formula, system, method, result
gas-phase silylation reaction MoCl5 + SiH4 → Mo(SiH3)Cl4 + HCl, -, ωB97X-D3(BJ), R_Mo–Cl (reacting bond in reactant 1) 2.28 angstrom; MBO of the reacting Mo–Cl bond in reactant 1 1.13; Hirshfeld charge of Mo in the first reactant 0.65 e; length of the reacting H–Si bond in the second reactant 1.48 angstrom; MBO of the reacting H–Si bond in reactant 2 0.96
the transition state of the gas-phase protolysis MoCl4 + (CH3)2NNH2 → Mo(CH3N(CH3)NH)Cl3 + HCl, triplet path, ωB97X-D3(BJ), breaking Mo–Cl bond length 2.72 angstrom; Mayer bond index of the breaking Mo···Cl bond 0.41; breaking H–N bond length 1.63 angstrom; Mayer bond index of the breaking H···N bond 0.11; bond-forming Mo···N distance 2.04 angstrom; MBO(Mo···N) for the bond being formed 1.24
gas-phase ligand-exchange reaction MoO2Cl2 + Al(CH3)3 → MoO2(CH3)Cl + Al(CH3)2Cl, -, ωB97X-D3(BJ), R_Mo–Cl (reacting bond in reactant 1) 2.24 angstrom; MBO of the reacting Mo–Cl bond in reactant 1 1.00; Hirshfeld charge of Mo in the first reactant 0.89 e; length of the reacting Al–C bond in the second reactant 1.96 angstrom; MBO of the reacting Al–C bond in reactant 2 1.05; Hirshfeld atomic charge q(Al) in the second reactant 0.59 e
gas-phase conversion of MoCl4 to Mo(HCOO)Cl3 via protonolysis by HCOOH with release of HCl, -, ωB97X-D3(BJ), R_Mo–Cl (reacting bond in reactant 1) 2.22 angstrom; MBO of the reacting Mo–Cl bond in reactant 1 1.12; Hirshfeld charge of Mo in the first reactant 0.61 e; length of the reacting H–O bond in the second reactant 0.97 angstrom; MBO of the reacting H–O bond in reactant 2 0.95
the gas-phase reaction MoCl5 + cyclo[NHSiH2NHSiH2] → Mo(cyclo[NSiH2NHSiH2])Cl4 + HCl, second reactant: a molecular model of a silazane ring of two Si; surface modeled: silicon nitride, ωB97X-D3(BJ), R_Mo–Cl (reacting bond in reactant 1) 2.28 angstrom; MBO of the reacting Mo–Cl bond in reactant 1 1.13; Hirshfeld charge of Mo in the first reactant 0.65 e
"reactant-side complex (gas-phase insertion, MoOCl4 + SiF2 → MoO(SiClF2)Cl3)", multiplicity = 1, ωB97X-D3(BJ), Mo–Cl distance (bond broken in the reaction) 2.40 angstrom; Mo-Cl Mayer bond order (bond broken by the reaction) 0.81; d(Mo–Si) for the bond formed by the reaction 3.47 angstrom; MBO(Mo–Si) for the bond formed during the reaction 0.05; d(Si–Cl) for the bond formed by the reaction 2.62 angstrom; MBO(Si–Cl) for the bond formed during the reaction 0.35
gaseous MoCl(NCMe)⁺, "quintet, cation of: (acetonitrile)chloromolybdenum", ωB97X-D3(BJ), Mo–Cl distance 2.222 angstrom; Mo–N distance 2.083 angstrom; Cl–Mo–N angle 110 °
gaseous MoCl2(OEt)⁺, "triplet, cation of: dichloro(ethoxo)molybdenum", ωB97X-D3(BJ), distance from central Mo to ligand Cl 2.189 angstrom; Mo–O distance 1.735 angstrom; θ(Cl–Mo–Cl) 114 °; minimum Cl-Mo-O angle 122 °; largest chlorine–molybdenum–oxygen bond angle 124 °
gaseous MoCl3(NH2), name: amidotrichloromolybdenum, ωB97X-D3(BJ), distance from central Mo to ligand Cl 2.252 angstrom; Mo–N distance 1.886 angstrom; Cl-Mo-Cl bond angle (min.) 106 °; widest Cl–Mo–Cl angle 117 °; minimum Cl-Mo-N angle 97 °; largest chlorine–molybdenum–nitrogen bond angle 114 °
precursor complex in the gas-phase ligand metathesis of MoCl4 with SiH2I2 giving MoCl3I and SiH2ClI, triplet multiplicity, ωB97X-D3(BJ), Mo–Cl distance (bond broken in the reaction) 2.25 angstrom; Mo-Cl Mayer bond order (bond broken by the reaction) 1.03; Si–I distance (bond broken in the reaction) 2.45 angstrom; Si-I Mayer bond order (bond broken by the reaction) 1.01; d(Mo–I) for the bond formed by the reaction 2.90 angstrom; MBO(Mo–I) for the bond formed during the reaction 0.47
complex of MoCl3I with AlClI2 formed when MoCl4 and AlI3 exchange ligands in the gas phase, triplet multiplicity, ωB97X-D3(BJ), Mo–Cl distance (bond broken in the reaction) 2.57 angstrom; Mo-Cl Mayer bond order (bond broken by the reaction) 0.52; Al–I distance (bond broken in the reaction) 4.39 angstrom; Al-I Mayer bond order (bond broken by the reaction) 0.00; d(Mo–I) for the bond formed by the reaction 2.53 angstrom; MBO(Mo–I) for the bond formed during the reaction 1.37
complex of MoO(CH3)Cl2 with Al(CH3)2Cl formed when MoOCl3 and Al(CH3)3 exchange ligands in the gas phase, doublet state, ωB97X-D3(BJ), Mo–Cl distance (bond broken in the reaction) 2.49 angstrom; Mo-Cl Mayer bond order (bond broken by the reaction) 0.59; Al–C distance (bond broken in the reaction) 4.89 angstrom; Al-C Mayer bond order (bond broken by the reaction) 0.00; d(Mo–C) for the bond formed by the reaction 2.11 angstrom; MBO(Mo–C) for the bond formed during the reaction 1.09
gas-phase reaction MoOCl4 + Si(NH2)(OSiH3)3 → MoO(NH2)Cl3 + SiCl(OSiH3)3, second reactant: a molecular model of an amino group on oxide; surface modeled: silicon oxynitride, ωB97X-D3(BJ), R_Mo–Cl (reacting bond in reactant 1) 2.27 angstrom; MBO of the reacting Mo–Cl bond in reactant 1 1.09; Hirshfeld charge of Mo in the first reactant 0.82 e; length of the reacting Si–N bond in the second reactant 1.70 angstrom; MBO of the reacting Si–N bond in reactant 2 1.31; second reactant's Hirshfeld charge on the reaction-site silicon atom 0.58 e
gaseous MoCl(NH2), name: amidochloromolybdenum, ωB97X-D3(BJ), Mo–Cl distance 2.303 angstrom; Mo–N distance 1.937 angstrom; Cl–Mo–N angle 139 °
gaseous MoCl2Br, name: bromodichloromolybdenum, ωB97X-D3(BJ), distance from central Mo to ligand Cl 2.235 angstrom; Mo–Br distance 2.377 angstrom; Br–Mo–Cl angle 120 °; θ(Cl–Mo–Cl) 120 °
gas-phase reaction MoOCl4 + Si(OCH3)(OSiH3)3 → MoO(OSi(OSiH3)3)Cl3 + CH3Cl, second reactant: a molecular model of a methoxy group; surface modeled: silica, ωB97X-D3(BJ), R_Mo–Cl (reacting bond in reactant 1) 2.27 angstrom; MBO of the reacting Mo–Cl bond in reactant 1 1.09; Hirshfeld charge of Mo in the first reactant 0.82 e; length of the reacting C–O bond in the second reactant 1.42 angstrom; MBO of the reacting C–O bond in reactant 2 0.87; Hirshfeld atomic charge q(C) in the second reactant -0.02 e